Q: What does r2SCAN give for C on O's site next to Si on Hf's site in monoclinic HfO2 [P21/c] (charge +3, at a 3-fold site of O, C1 symmetry, local vibrational mode: the 2nd highest of 2, mainly a stretch of O-C)?
A: The kinetic energy distribution (KED) fraction for the C atom in the defect is 0.67, the modal KE fraction (O neighbour, 1.39 Å from defect C) is 0.24, the modal KE fraction (O neighbour, 1.33 Å from defect C) is 0.05 and the kinetic energy distribution (KED) fraction for the Si atom in the defect is 0.03.

Task: estimate the r2SCAN result for substitutional C on the Si site in alpha-quartz silicon dioxide [No. 154] (charge +1, C1 symmetry, local vibrational mode: the highest of 2).
Answer: kinetic energy distribution (KED) fraction for the C atom in the defect 0.67, modal KE fraction (O neighbour, 1.27 Å from defect C) 0.20, modal KE fraction (O neighbour, 1.28 Å from defect C) 0.08 and polar angle θ of the displacement relative to c (defect C) 53 °

Q: What does r2SCAN give for the vacancy-F pair (v_Si–F_i) in c-elemental silicon (charge -1, Cs symmetry, local vibrational mode: the only one, mainly a stretch of Si-F) (remark: the ground state's spin is unsure)?
A: The kinetic energy distribution (KED) fraction for the F atom in the defect is 0.58, the fraction of the mode's kinetic energy on a Si atom 1.62 Å from the defect's F atom is 0.41 and the angle between ⟨111⟩ and the displacement of the defect F atom is 4 °.

Task: estimate the r2SCAN result for the B-C pair (B_Si–C_N) in β-trisilicon tetranitride (charge +2, C1 symmetry, local vibrational mode: the 3rd highest of 3) (remark: may lie within the host's longitudinal optical band).
Answer: modal KE fraction (N neighbour, 1.52 Å from defect B) 0.03 and polar angle θ of the displacement relative to c (defect B) 15 °

Task: estimate the r2SCAN result for the N-O pair (N_i–O_i) in 4H-carborundum (4H polytype, charge +1, Cs symmetry, local vibrational mode: the 4th highest of 5 found about its light atoms) (remark: may lie within the host's longitudinal optical band).
Answer: fraction of the mode's kinetic energy on a C atom 1.45 Å from the defect's O atom 0.17, fractional contribution of a nearby carbon atom to the kinetic energy of the mode (greater of 2 such contributions) 0.16, kinetic energy distribution (KED) fraction for the O atom in the defect 0.16, fraction of the mode's kinetic energy on a Si atom 1.63 Å from the defect's N atom 0.14, fraction of the mode's kinetic energy on a nearby C atom (smaller contribution of 2 such atoms) 0.14 and fraction of the mode's kinetic energy on a Si atom 1.68 Å from the defect's O atom 0.03

Task: estimate the r2SCAN result for the Ca-H pair (Ca_Zr–H_i) in monoclinic zirconium oxide [No. 14] (charge -1, C1 symmetry, local vibrational mode: the 2nd highest of 2, a bend or wag of H across its bond to O).
Answer: kinetic energy distribution (KED) fraction for the H atom in the defect 0.97

Task: estimate the r2SCAN result for the N-N pair (N_i–N_i) in hexagonal gallium(III) nitride (charge +2, Cs symmetry, local vibrational mode: the 8th highest of 8 found about its light atoms, in a phonon gap) (remark: the defect has a further local mode, which wasn't calculated).
Answer: fractional contribution of one of the defect's two nitrogen atoms to the kinetic energy of the mode 0.23, proportion of the vibrational mode's kinetic energy carried by the other atom of the defect's N pair 0.15, fractional contribution of a nearby gallium atom to the kinetic energy of the mode (greater of 2 such contributions) 0.07, fraction of the mode's kinetic energy on a nearby Ga atom (smaller contribution of 2 such atoms) 0.07, mode kinetic energy fraction on N at 1.36 Å from the defect's N 0.03 and mode kinetic energy fraction on N at 1.34 Å from the defect's N 0.02

Task: estimate the r2SCAN result for N on O's site next to interstitial H in InGaZnO4 [P2/m] (Ga and Zn ordered in rows, charge 0, Cs symmetry, local vibrational mode: the 3rd highest of 3, a bend or wag of H across its bond to N).
Answer: kinetic energy distribution (KED) fraction for the H atom in the defect 0.95 and kinetic energy distribution (KED) fraction for the N atom in the defect 0.02

Task: estimate the r2SCAN result for interstitial H in bixbyite In2O3 [Ia-3] (charge +1, C1 symmetry, local vibrational mode: the 4th highest of 4, mostly of atoms other than the defect's H, in a phonon gap).
Answer: modal KE fraction (O neighbour, 0.99 Å from defect H) 0.58

Task: estimate the r2SCAN result for N on O's site next to Ta on Hf's site in HfZrO4 [Pc] (polar orthorhombic phase, Hf and Zr in alternate (001) planes, charge 0, at a 4-fold site of O, C1 symmetry, local vibrational mode: the only one) (remark: may lie within the host's longitudinal optical band).
Answer: kinetic energy distribution (KED) fraction for the N atom in the defect 0.50, modal KE fraction (O neighbour, 2.50 Å from defect N) 0.18, fractional contribution to the mode kinetic energy from an O atom in the neighbourhood of the defect 0.08, modal KE fraction (O neighbour, 2.51 Å from defect N) 0.03 and modal KE fraction (O neighbour, 2.62 Å from defect N) 0.02

Q: What does r2SCAN give for substitutional Si on the Zn site in wurtzite zinc(II) oxide [No. 186] (charge +2, C3v symmetry, local vibrational mode: the 2nd highest of 3, mainly a stretch of O-Si)?
A: The kinetic energy distribution (KED) fraction for the Si atom in the defect is 0.45, the modal KE fraction (O neighbour, 1.67 Å from defect Si) is 0.39, the proportion of the vibrational mode's kinetic energy carried by an O neighbour 1.66 Å away from the Si of the defect (greatest share of 3 such neighbours) is 0.05, the mode kinetic energy fraction on O at 1.66 Å from the defect Si atom (2nd highest value among 3 such neighbors) is 0.05, the fraction of the mode's kinetic energy on an O atom 1.66 Å from the defect's Si (3rd largest fraction among 3 such atoms) is 0.04 and the polar angle θ of the displacement relative to c (defect Si) is 1 °.

Task: estimate the r2SCAN result for the N-H pair (N_Te–H_i) in zinc telluride (ZnTe) [No. 216] (charge 0, C3v symmetry, local vibrational mode: the highest of 5, mainly a stretch of N-H).
Answer: kinetic energy distribution (KED) fraction for the H atom in the defect 0.94, kinetic energy distribution (KED) fraction for the N atom in the defect 0.07 and angle between ⟨111⟩ and the displacement of the defect H atom 0 °

Q: What does r2SCAN give for the Be-H pair (Be_Ga–H_i) in monoclinic gallia (charge 0, at a 4-fold site of Ga, Cs symmetry, local vibrational mode: the 3rd highest of 3) (remark: may lie within the host's longitudinal optical band)?
A: The kinetic energy distribution (KED) fraction for the Be atom in the defect is 0.65, the fraction of the mode's kinetic energy on an O atom 1.60 Å from the defect's Be (larger fraction of 2 such atoms) is 0.11 and the fractional contribution to the mode's kinetic energy from the smaller contributor of 2 oxygen atoms 1.60 Å from the defect's beryllium is 0.11.

Q: What does r2SCAN give for an interstitial H atom in zinc-blende aluminium arsenide [No. 216] (charge +1, Cs but nearly C3v symmetry, local vibrational mode: the highest of 6, mainly a stretch of As-H)?
A: The kinetic energy distribution (KED) fraction for the H atom in the defect is 0.99 and the angle between ⟨111⟩ and the displacement of the defect H atom is 1 °.

Q: What does r2SCAN give for substitutional Be on the Al site in alpha-aluminium oxide [No. 167] (charge +1, C1 but nearly C3 symmetry, local vibrational mode: the highest of 2) (remark: may lie within the host's longitudinal optical band)?
A: The kinetic energy distribution (KED) fraction for the Be atom in the defect is 0.58, the fraction of the mode's kinetic energy on an O atom 1.59 Å from the defect's Be (larger fraction of 2 such atoms) is 0.11, the fractional contribution to the mode's kinetic energy from the smaller contributor of 2 oxygen atoms 1.59 Å from the defect's beryllium is 0.10 and the polar angle θ of the displacement relative to c (defect Be) is 89 °.